[DFT (r2SCAN)] Ba₃SrZr₂S₄Te₄ [Amm2, orthorhombic]: energy of mixing from Ba2ZrS2Te2 and Sr2ZrS2Te2 in the I4/mmm structure = 2.740 meV/atom